First-principles data

| Compound | Symmetry | Case | Method | E_vac − E_VBM [eV] |
|---|---|---|---|---|
| Zn3TeS2 | Cc | (101) surface, ending in Zn over ZnTeS2, from the bulk band edges | r2SCAN | 5.79 |
| half-Heusler ScAuSn | - | (311) facet, top layer a half-occupied layer of Au, then Sc, from the bulk band edges | HSE06 | 3.46 |
| monoclinic C₈H₁₆FeN₄Na₂O₄S₂ | P2₁/c | (101̄) facet, top layer 2 H (out of 3 H), then CH, a half-occupied layer of H₆O₄N₂, S, CN, C₂H, 3 H, Na₂Fe, H (out of 3 H) and CH, from the bulk band edges | r2SCAN+rVV10 | 5.20 |
| ZrP2S8 | P-4n2 | (101) surface, ending in half a plane of S over P, from the bulk band edges | r2SCAN+rVV10 | 6.26 |